Calculated properties

1. low-density amorphous InGaZnO<sub>4</sub> (4.75 g/cm³), 10 non-hydroxyl O atoms (those within 4 Å of the defect) at interstitial H (charge +1; as a hydroxyl; nearest metals Zn at 2.5 Å, Ga at 2.6 Å, Zn at 2.6 Å, In at 2.6 Å and In at 2.8 Å): r²SCAN (remark: not checked against measurements; a learned potential made the glass; without the cell's charged background, about 0.2 eV higher per unit of positive charge) mean O 1s ΔBE (initial state, same atoms, defective minus defect-free) 0.17 eV